DFT results

According to r2SCAN meta-GGA, Bi2MnSc6 [P-62m] has a mean Bader charge (Sc) of 1.23 e, a mean Bader charge (Mn) of -3.21 e and a mean Bader charge (Bi) of -2.10 e. According to r2SCAN meta-GGA, MgLiRbO2 [C2/m] has a mean Bader charge (Rb) of 0.79 e, a mean Bader charge (Li) of 0.87 e, a mean Bader charge (Mg) of 1.71 e and a mean Bader charge (O) of -1.69 e. At the r²SCAN+U level, Mo2MnKO8 [P-1] shows a mean Bader charge (K) of 0.90 e, a mean Bader charge (Mn) of 1.94 e, a mean Bader charge (Mo) of 2.76 e and a mean Bader charge (O) of -1.05 e. At the r²SCAN+rVV10 level, PdIrBa6 [C2/m] shows a mean Bader charge (Ba) of 0.63 e, a mean Bader charge (Ir) of -2.10 e and a mean Bader charge (Pd) of -1.67 e. According to r2SCAN meta-GGA, Sn3In2Ca3 [Cmcm] has a mean Bader charge (Ca) of 1.36 e, a mean Bader charge (In) of -0.41 e and a mean Bader charge (Sn) of -1.08 e. According to r2SCAN meta-GGA, AlTa2Ti [P4/mmm] has a mean Bader charge (Ti) of 1.06 e, a mean Bader charge (Ta) of -0.42 e and a mean Bader charge (Al) of -0.22 e. According to r²SCAN+rVV10, AsN (arsenic mononitride) [C2/m] has a mean Bader charge (As) of 0.02 e and a mean Bader charge (N) of -0.02 e. According to r2SCAN meta-GGA, Ga2Au10Ca [Fmmm] has a mean Bader charge (Ca) of 1.52 e, a mean Bader charge (Au) of -0.30 e and a mean Bader charge (Ga) of 0.76 e. At the r2SCAN meta-GGA level, GaCu2Se3 [Cc] shows a mean Bader charge (Cu) of 0.47 e, a mean Bader charge (Ga) of 1.04 e and a mean Bader charge (Se) of -0.66 e. According to r2SCAN meta-GGA, PtNi2Si2 [P4/mbm] has a mean Bader charge (Ni) of -0.23 e, a mean Bader charge (Pt) of -0.83 e and a mean Bader charge (Si) of 0.65 e. At the r²SCAN+rVV10 level, Sr8BaAs6 [R-3] shows a mean Bader charge (Ba) of 1.26 e, a mean Bader charge (Sr) of 1.38 e and a mean Bader charge (As) of -2.05 e. According to r2SCAN meta-GGA, GaNi14Mn [Amm2] has a mean Bader charge (Mn) of 0.63 e, a mean Bader charge (Ni) of -0.06 e and a mean Bader charge (Ga) of 0.28 e. At the r²SCAN+rVV10 level, YSe2S [Cmcm] shows a mean Bader charge (Y) of 1.97 e, a mean Bader charge (Se) of -0.30 e and a mean Bader charge (S) of -1.36 e. According to r²SCAN+rVV10, Ba6As2P [P21/c] has a mean Bader charge (Ba) of 0.97 e, a mean Bader charge (As) of -1.94 e and a mean Bader charge (P) of -1.91 e. According to r2SCAN meta-GGA, Ba3Pd2 [R-3c] has a mean Bader charge (Ba) of 1.04 e and a mean Bader charge (Pd) of -1.55 e. At the r2SCAN meta-GGA level, Ir2MnTa [I4/mmm] shows a mean Bader charge (Ta) of 1.62 e, a mean Bader charge (Mn) of 0.85 e and a mean Bader charge (Ir) of -1.23 e. According to r2SCAN meta-GGA, IrIn2O6 [Pnnm] has a mean Bader charge (In) of 2.01 e, a mean Bader charge (Ir) of 2.31 e and a mean Bader charge (O) of -1.06 e. According to r²SCAN+U+rVV10, Mo2MnF12 [P-1] has a mean Bader charge (Mn) of 1.72 e, a mean Bader charge (Mo) of 2.99 e and a mean Bader charge (F) of -0.64 e. At the r2SCAN meta-GGA level, Cu4PtY5 [P4/mmm] shows a mean Bader charge (Y) of 1.56 e, a mean Bader charge (Pt) of -1.92 e and a mean Bader charge (Cu) of -1.47 e. At the r2SCAN meta-GGA level, ZnPtPdSr2 [Imm2] shows a mean Bader charge (Sr) of 1.31 e, a mean Bader charge (Pd) of -1.04 e, a mean Bader charge (Pt) of -1.50 e and a mean Bader charge (Zn) of -0.07 e. At the r²SCAN+rVV10 level, Sr3(SH)4S [P-3m1] shows a mean Bader charge (Sr) of 1.56 e, a mean Bader charge (H) of -0.01 e and a mean Bader charge (S) of -0.93 e. According to r2SCAN meta-GGA, Ca3Pd2Si2 [Pbcm] has a mean Bader charge (Ca) of 1.36 e, a mean Bader charge (Pd) of -1.15 e and a mean Bader charge (Si) of -0.89 e. According to r²SCAN+U, Mn6O7F5 [C2] has a mean Bader charge (Mn) of 1.94 e, a mean Bader charge (O) of -1.12 e and a mean Bader charge (F) of -0.75 e. According to r2SCAN meta-GGA, Pt8Ti2Ge [Immm] has a mean Bader charge (Ti) of 1.69 e, a mean Bader charge (Pt) of -0.53 e and a mean Bader charge (Ge) of 0.86 e.